Task: estimate the r2SCAN result for the (111) surface of tetragonal pentavanadium trisilicide.
Answer: work function 4.40 eV

Q: What does optB86b-vdW give for the (20-1) surface of Ta2Te3 (space group C2/m)?
A: The work function is 4.79 eV.

Task: estimate the r2SCAN result for the (0001) surface of In2Te2Se (space group R-3m).
Answer: work function 5.57 eV

Task: estimate the r2SCAN result for the (0001) surface of hexagonal CGa2Mo2 (space group No. 194).
Answer: work function 4.58 eV

Task: estimate the r2SCAN result for the (20-21) surface of hexagonal Al9Co2Sr (space group No. 191) (nonmagnetic calculation).
Answer: work function 4.19 eV

Q: What does r2SCAN+rVV10 give for the (0001) surface of hexagonal S6Ta3Ti (space group No. 193)?
A: The work function is 3.08 eV.

Task: estimate the r2SCAN result for the (111) surface of tetragonal IrPRh (space group No. 131).
Answer: work function 4.81 eV

Q: What does r2SCAN give for the (100) surface of monoclinic Ag5As12InO48Pb3Zn8 (space group No. 5)?
A: The work function is 7.40 eV.

Q: What does r2SCAN+rVV10 give for the (310) surface of tetragonal Ga4InLiRh4 (space group No. 83)?
A: The work function is 4.45 eV.

Q: What does r2SCAN give for the (331) surface of monoclinic tungsten pentoxide (space group No. 15)?
A: The work function is 4.65 eV.

Task: estimate the r2SCAN result for the (010) surface of orthorhombic NTi2Zn (space group No. 63).
Answer: work function 4.69 eV

Task: estimate the PBEsol result for the (110) surface of cubic InIrMgNi (space group No. 216) (nonmagnetic calculation).
Answer: work function 4.46 eV

Q: What does r2SCAN give for the (110) surface of orthorhombic CoNb5 (space group No. 65) (nonmagnetic calculation)?
A: The work function is 4.18 eV.

Q: What does r2SCAN give for the (10-12) surface of hexagonal B4HfY (space group No. 191)?
A: The work function is 3.57 eV.

Task: estimate the r2SCAN result for the (0001) surface of trigonal CN2U2 (space group No. 164).
Answer: work function 4.02 eV

Q: What does r2SCAN give for the (010) surface of orthorhombic Ge2Mo3Si4 (space group No. 71)?
A: The work function is 4.69 eV.

Task: estimate the r2SCAN result for the (211) surface of orthorhombic In4IrSr (space group No. 51).
Answer: work function 3.86 eV

Q: What does r2SCAN give for the (11-20) surface of Fe4Co3 (space group R-3m)?
A: The work function is 4.88 eV.

Q: What does r2SCAN give for the (103) surface of tetragonal Ge3LaNi3 (space group No. 129) (nonmagnetic calculation)?
A: The work function is 3.99 eV.

Task: estimate the r2SCAN result for the (110) surface of orthorhombic AgCu7 (space group No. 47).
Answer: work function 4.73 eV

Task: estimate the r2SCAN result for the (010) surface of orthorhombic CdPt2Ti (space group No. 59).
Answer: work function 4.42 eV

Task: estimate the r2SCAN result for the (0001) surface of rhombohedral Hf6Hg3N4 (space group No. 166).
Answer: work function 4.45 eV

Task: estimate the r2SCAN result for the (10-12) surface of AlC3Ta2Ti2 MAX phase.
Answer: work function 4.00 eV

Q: What does r2SCAN give for the (10-1) surface of La2Tm3Ru2 (space group C2/c)?
A: The work function is 2.75 eV.